Calculated properties

Calculations on YMgZn (Pnma, #62) with r²SCAN yield a field gradient Vzz (Y) of -2.29 ×10²¹ V/m², a field gradient's asymmetry (Y) of 0.08, a field gradient Vzz (Mg) of 0.38 ×10²¹ V/m², a field gradient's asymmetry (Mg) of 0.56, a quadrupole coupling size (Mg) of 1.84 MHz and a highest NQR line (Mg) of 0.522 MHz.

With r2SCAN+rVV10, we obtain for AgBiGeTe3 (Imm2, #44) a field gradient Vzz (Ag) of -1.97 ×10²¹ V/m², a field gradient's asymmetry (Ag) of 0.11, a field gradient Vzz (Bi) of 3.90 ×10²¹ V/m², a field gradient's asymmetry (Bi) of 0.52, a quadrupole coupling size (Bi) of 39.8 MHz and a highest NQR line (Bi) of 6.48 MHz.

With r2SCAN+rVV10, we obtain for CsPbRhCl6 (P312, #149) a field gradient Vzz (Rh) of 1.14 ×10²¹ V/m², a field gradient's asymmetry (Rh) of 0.00, a field gradient Vzz (Cl) of 17.2 ×10²¹ V/m², a field gradient's asymmetry (Cl) of 0.47, a quadrupole coupling size (Cl) of 33.9 MHz and a highest NQR line (Cl) of 17.6 MHz.

Calculations on Ba2Rh4SnSb3 (P-4m2, #115) with r²SCAN yield a field gradient Vzz (Ba) of 2.29 ×10²¹ V/m², a field gradient's asymmetry (Ba) of 0.44, a quadrupole coupling size (Ba) of 13.0 MHz, a highest NQR line (Ba) of 6.73 MHz, a field gradient Vzz (Sn) of -13.8 ×10²¹ V/m² and a field gradient's asymmetry (Sn) of 0.00.

With r²SCAN, we obtain for Co2TaAl (P4/mmm, #123) a field gradient Vzz (Co) of -2.47 ×10²¹ V/m², a field gradient's asymmetry (Co) of 0.00, a quadrupole coupling size (Co) of 25.1 MHz, a highest NQR line (Co) of 5.37 MHz, a field gradient Vzz (Ta) of 9.44 ×10²¹ V/m² and a field gradient's asymmetry (Ta) of 0.00.

With r²SCAN, we obtain for Ca2Cu4Ga5 (Immm, #71) a field gradient Vzz (Ca) of 1.87 ×10²¹ V/m², a field gradient's asymmetry (Ca) of 0.23, a quadrupole coupling size (Ca) of 1.85 MHz, a highest NQR line (Ca) of 0.394 MHz, a field gradient Vzz (Cu) of -1.97 ×10²¹ V/m² and a field gradient's asymmetry (Cu) of 0.48.

Calculations on La2Ga3Ge4 (Cmce) with r²SCAN yield a field gradient Vzz (La) of 1.97 ×10²¹ V/m², a field gradient's asymmetry (La) of 0.46, a quadrupole coupling size (La) of 9.82 MHz and a highest NQR line (La) of 2.06 MHz.

With r²SCAN, we obtain for Co2WGa (P4/mmm, #123) a field gradient Vzz (Ga) of -1.43 ×10²¹ V/m², a field gradient's asymmetry (Ga) of 0.00, a quadrupole coupling size (Ga) of 5.93 MHz and a highest NQR line (Ga) of 2.97 MHz.

Calculations on TlMgMnTe3 (P21/m) with r2SCAN+rVV10 yield a field gradient Vzz (Mn) of 2.00 ×10²¹ V/m², a field gradient's asymmetry (Mn) of 0.58, a quadrupole coupling size (Mn) of 16.0 MHz and a highest NQR line (Mn) of 4.53 MHz.

Calculations on Cs4PbF6 (R-3c, #167) with r²SCAN yield a field gradient Vzz (Pb) of -1.15 ×10²¹ V/m², a field gradient's asymmetry (Pb) of 0.00, a field gradient Vzz (F) of 2.47 ×10²¹ V/m² and a field gradient's asymmetry (F) of 0.29.

With r2SCAN+U+rVV10, we obtain for Cs2AgCrI6 (Fm-3m, #225) a field gradient Vzz (Cr) of 0.31 ×10²¹ V/m², a field gradient's asymmetry (Cr) of 0.00, a quadrupole coupling size (Cr) of 1.12 MHz, a highest NQR line (Cr) of 0.558 MHz, a field gradient Vzz (I) of 51.8 ×10²¹ V/m² and a field gradient's asymmetry (I) of 0.00.

Calculations on CuMnSe4 (P21/c, #14) with r²SCAN yield a field gradient Vzz (Cu) of -0.44 ×10²¹ V/m², a field gradient's asymmetry (Cu) of 0.73, a quadrupole coupling size (Cu) of 2.35 MHz, a highest NQR line (Cu) of 1.27 MHz, a field gradient Vzz (Mn) of 0.84 ×10²¹ V/m² and a field gradient's asymmetry (Mn) of 0.90.

Calculations on CaPd6As4 (P-6m2, #187) with r²SCAN yield a field gradient Vzz (Ca) of -1.33 ×10²¹ V/m², a field gradient's asymmetry (Ca) of 0.00, a quadrupole coupling size (Ca) of 1.31 MHz and a highest NQR line (Ca) of 0.281 MHz.

Calculations on FeNiP (P-62m, #189) with r²SCAN yield a field gradient Vzz (Fe) of 1.31 ×10²¹ V/m², a field gradient's asymmetry (Fe) of 0.92, a field gradient Vzz (Ni) of 2.34 ×10²¹ V/m², a field gradient's asymmetry (Ni) of 0.60, a quadrupole coupling size (Ni) of 9.18 MHz and a highest NQR line (Ni) of 4.86 MHz.

Calculations on Y(SeH)Se (Pmn21) with r2SCAN+rVV10 yield a field gradient Vzz (Y) of 2.18 ×10²¹ V/m², a field gradient's asymmetry (Y) of 0.27, a field gradient Vzz (H) of 1.70 ×10²¹ V/m², a field gradient's asymmetry (H) of 0.00, a quadrupole coupling size (H) of 0.117 MHz and a highest NQR line (H) of 0.088 MHz.

Calculations on Sc2HfCu4Si4 (Immm) with r²SCAN yield a field gradient Vzz (Sc) of 1.30 ×10²¹ V/m², a field gradient's asymmetry (Sc) of 0.07, a quadrupole coupling size (Sc) of 6.92 MHz, a highest NQR line (Sc) of 1.48 MHz, a field gradient Vzz (Hf) of 9.22 ×10²¹ V/m² and a field gradient's asymmetry (Hf) of 0.07.

With r²SCAN, we obtain for CsK2 (P63/mmc, #194) a field gradient Vzz (Cs) of -0.34 ×10²¹ V/m², a field gradient's asymmetry (Cs) of 0.00, a quadrupole coupling size (Cs) of 0.028 MHz and a highest NQR line (Cs) of 0.006 MHz.

With r2SCAN+rVV10, we obtain for CsBaAsS4 (Pnma, #62) a field gradient Vzz (Cs) of -5.91 ×10²¹ V/m², a field gradient's asymmetry (Cs) of 0.66, a quadrupole coupling size (Cs) of 0.490 MHz, a highest NQR line (Cs) of 0.100 MHz, a field gradient Vzz (Ba) of -6.75 ×10²¹ V/m² and a field gradient's asymmetry (Ba) of 0.34.

With r²SCAN, we obtain for Mg2PdZn (Cmcm, #63) a field gradient Vzz (Mg) of -1.24 ×10²¹ V/m², a field gradient's asymmetry (Mg) of 0.98, a quadrupole coupling size (Mg) of 5.96 MHz, a highest NQR line (Mg) of 1.58 MHz, a field gradient Vzz (Pd) of 3.38 ×10²¹ V/m² and a field gradient's asymmetry (Pd) of 0.64.

Calculations on Li2HfTiPd2In2 (P-4m2) with r²SCAN yield a field gradient Vzz (Li) of 0.00 ×10²¹ V/m², a field gradient Vzz (Hf) of -1.18 ×10²¹ V/m², a field gradient's asymmetry (Hf) of 0.00, a quadrupole coupling size (Hf) of 95.9 MHz, a highest NQR line (Hf) of 20.6 MHz and a field gradient Vzz (Ti) of 0.34 ×10²¹ V/m².

With r²SCAN, we obtain for SnO(SeO3) (Ima2, #46) a field gradient Vzz (Sn) of -5.67 ×10²¹ V/m², a field gradient's asymmetry (Sn) of 0.76, a field gradient Vzz (Se) of -35.6 ×10²¹ V/m² and a field gradient's asymmetry (Se) of 0.18.

With r2SCAN+rVV10, we obtain for AgHg2InTe4 (I-42m, #121) a field gradient Vzz (Ag) of 1.30 ×10²¹ V/m², a field gradient's asymmetry (Ag) of 0.00, a field gradient Vzz (In) of 0.26 ×10²¹ V/m², a field gradient's asymmetry (In) of 0.00, a quadrupole coupling size (In) of 4.86 MHz and a highest NQR line (In) of 0.810 MHz.

Calculations on LuPtIn (P-62m) with r²SCAN yield a field gradient Vzz (Lu) of 8.83 ×10²¹ V/m², a field gradient's asymmetry (Lu) of 0.28, a quadrupole coupling size (Lu) of 745 MHz, a highest NQR line (Lu) of 158 MHz, a field gradient Vzz (In) of 5.10 ×10²¹ V/m² and a field gradient's asymmetry (In) of 0.57.

With r²SCAN, we obtain for Sc3AsS (Pnma, #62) a field gradient Vzz (As) of 6.53 ×10²¹ V/m², a field gradient's asymmetry (As) of 0.29, a quadrupole coupling size (As) of 49.1 MHz, a highest NQR line (As) of 24.9 MHz, a field gradient Vzz (S) of 2.60 ×10²¹ V/m² and a field gradient's asymmetry (S) of 0.07.